Calculated properties

Compound & System & Functional & Remark & High-temperature end of the ALD window for a scan from 50 to 400 °C [°C] \\
\hline
thermal Ru ALD on Ru(10$\bar{1}$1) (Ru(acac)3 + NH$_{3}$) & doses: 10 Pa for 2 s then 100 Pa for 10 s, with 5 s purges, acac: acetylacetonate & a mean-field microkinetic model on optB88-vdW//rev-vdW-DF2 (worse than guessing on published processes) & this model missed its lab check; the precursor already loosens a ligand as it lands; the model has no sink for the precursor's carbon, so any that stays limits growth; no sign that the precursor is stable & 400 \\
(EtCp)Rh(COD)/H$_{2}$O thermal ALD process for Rh on Rh(211) & doses: 10 Pa for 2 s then 100 Pa for 10 s, with 5 s purges, cod: 1,5-cyclooctadiene & a mean-field microkinetic model on optB88-vdW//rev-vdW-DF2 (worse than guessing on published processes) & this model missed its lab check; every site acts as a step edge in the model; the precursor already loosens a ligand as it lands; the model has no sink for the precursor's carbon, so any that stays limits growth; no sign that the precursor is stable & 400 \\
thermal ALD of Ni on Ni(111) from Ni(CO)4, then O2 & doses: 10 Pa for 2 s then 100 Pa for 10 s, with 5 s purges & a mean-field microkinetic model on r2SCAN+rVV10//rev-vdW-DF2 (worse than guessing on published processes) & this model missed its lab check; the growth of metal is probably false, as such processes give oxides; the model has no sink for the precursor's carbon, so any that stays limits growth; no sign that the precursor is stable; saturation is unsure, as dense layers rebuild the surface & 100 \\
thermal ALD of Ir on Ir(100) from Ir(CH2CHCH2)3, then O2 & doses: 10 Pa for 2 s then 100 Pa for 10 s, with 5 s purges & a mean-field microkinetic model on optB88-vdW//rev-vdW-DF2 (worse than guessing on published processes) & this model missed its lab check; the model has no sink for the precursor's carbon, so any that stays limits growth; no sign that the precursor is stable; near this end, the outcome rests on a by-product's vapour pressure, which is very unsure; near this end, etching may be this functional's error & 375 \\
thermal ALD of Cu on Cu(111) from Cu(P(CH3)3)Cp, then H2 & doses: 10 Pa for 2 s then 100 Pa for 10 s, with 5 s purges & a mean-field microkinetic model on optB88-vdW//rev-vdW-DF2 (worse than guessing on published processes) & this model missed its lab check; the precursor already loosens a ligand as it lands; the model has no sink for the precursor's carbon, so any that stays limits growth; no sign that the precursor is stable & 400 \\
Mo growth on Mo(321) by thermal ALD, half-cycle A: Mo(C$_{6}$H$_{6}$)$_{2}$, half-cycle B: O$_{3}$ & doses: 10 Pa for 2 s then 100 Pa for 10 s, with 5 s purges & a mean-field microkinetic model on r2SCAN+rVV10//rev-vdW-DF2 (worse than guessing on published processes) & this model missed its lab check; the growth of metal is probably false, as such processes give oxides; every site acts as a step edge in the model; the precursor already loosens a ligand as it lands; the model has no sink for the precursor's carbon, so any that stays limits growth; no sign that the precursor is stable; saturation is unsure, as dense layers rebuild the surface & 400 \\